Simulation summary

Formula	Case	Theory	Remark	log10 of the relative uptake rate on Cu(111) versus HfO₂ at 150 °C	log10 of the relative uptake rate on Cu(111) versus HfO₂ at 250 °C
bare copper(111) versus amorphous HfO₂, OH coverage 6.7 nm⁻²	initial uptake of HfI4 after the inhibitor acetylacetone (enol) (100 Pa; a full layer wherever it stays), p_precursor = 10 Pa	transition-state theory on rev-vdW-DF2//r2SCAN+rVV10 (no better than guessing on published processes)	this method missed its lab check on sticking probabilities; first steps on ideal surfaces, not a film's selectivity; one patch of a glass that a learned potential made; this approach missed its lab check on selectivity; uptake on Cu(111) is rough; uptake on HfO2 is rough	13.3	11.8